Crystal, Space group, experiment, Method, ΔE_f [eV per atom]
LiAg3O2, Ibam, -, r2SCAN meta-GGA, -0.67
SbSCl, Pna21, -, r2SCAN+D4, -0.67
spinel Sc2MgTe4, -, -, r2SCAN meta-GGA, -1.33
Al12Sr8O21Te2, Pm, -, r2SCAN meta-GGA, -3.01
ReHfSi, P-62m, -, rev-vdW-DF2, -0.76
Li2CaCeF8, I-4, -, r2SCAN+rVV10, -3.84
BePd2Ca2, Immm, -, r2SCAN meta-GGA, -0.57
Al2ZnIrRh2, Amm2, -, r2SCAN meta-GGA, -0.93
Hg3MgF6, R32, -, r2SCAN+rVV10, -2.13
RhGaO3, P63/mmc, -, r2SCAN meta-GGA, -1.47
YOBr, R-3m, -, r2SCAN+D4, -3.25
SiAsBr, P3m1, -, r2SCAN+D4, -0.40
OsTh2Ge2, C2/m, -, r2SCAN meta-GGA, -0.69
cubic Mg2Si, -, formation enthalpy -63.59 kJ/mol (cubic), r2SCAN+rVV10, -0.20
CaPbPoTe, P4/mmm, -, r2SCAN+rVV10, -1.09
La4BiO9S3H, Pm, -, r2SCAN meta-GGA, -2.61
Y2C3N6, C2/m, -, r2SCAN+D4, -0.97
Rb2Na3C2N7, Fmmm, -, r2SCAN meta-GGA, -0.44
YBe3Al, I-4m2, -, r2SCAN meta-GGA, -0.17
MoWO6, Pc, -, r2SCAN+rVV10, -2.21
LiCa2Al3, R-3m, -, r2SCAN meta-GGA, -0.27
Be2LiF5, P21, -, r2SCAN+rVV10, -3.40
YSnAs2, R-3m, -, r2SCAN+rVV10, -0.76
Ba2SeCl2, P-4m2, -, r2SCAN+rVV10, -2.60
CsGa2SnGe3Te2, Amm2, -, DFT (PBEsol), -0.26
InBi2S4Cl, C2/m, -, r2SCAN+rVV10, -0.70
CoVO3, P-1, -, r2SCAN+U, -2.00
HfAgF5, I-4, -, DFT (PBEsol), -2.88
CClF3, Cmc21, -, rev-vdW-DF2, -1.48
NaCuO2, C2/m, -, r2SCAN meta-GGA, -1.13
Ca2IrAl, R3m, -, r2SCAN meta-GGA, -0.53
PbPdK2, Fm-3m, -, r2SCAN meta-GGA, 0.26